PBEsol predicts that Hf2SiGeO8 (Immm) has a formation energy referenced to the Cmmm phases of HfSiO4 and HfGeO4 of 0.672 meV/atom and a mh* (harmonic average over directions) of 1.644 m₀.